Task: estimate the PBEsol on HSE06 geometries result for an Ir dopant on a Ga site (Ir(Ga)) in InGaZnO₄ [P2/m] (Ga and Zn ordered in rows, charge +1, spin 1/2, about Cs symmetry, nucleus: Ir with 5 O at 1.89 to 2.06 Å, part of the defect and with the most spin) (remark: transition-metal guests' couplings missed their lab check; much of the isotropic part may be the PAW potential's error; the PAW potential made test molecules' isotropic parts too large; the orbital term is left out, and may be large; the isotropic part lacks core polarization).
Answer: isotropic ¹⁹³Ir hyperfine coupling a -46.2 MHz

Q: What does HSE06 give for the Ir interstitial (Irᵢ) in diamond cubic Si [Fd-3m] (charge 0, spin 1/2, about Cs symmetry, nucleus: Ir with 6 Si at 2.33 to 2.44 Å, part of the defect, 2.33 Å from the atom with the most spin) (remark: transition-metal guests' couplings missed their lab check; much of the isotropic part may be the PAW potential's error; the PAW potential made test molecules' isotropic parts too large; the orbital term is left out, and may be large; the isotropic part lacks core polarization; in a test radical the isotropic part was over 25% off the all-electron value)?
A: The isotropic ¹⁹³Ir hyperfine coupling a is -46.1 MHz.